DFT results

Formula  System  Functional  Remark  TS energy shift, covered minus clean surface, gas-referenced [eV]
HCOOH(ads) → HCO(ads) + OH(ads) on EtCp-precovered Ir(211) (1.6 (EtCp) per nm²)  supercell area of 1.82 nm²  RPBE//rev-vdW-DF2  the clean surface's cell may differ in width  0.33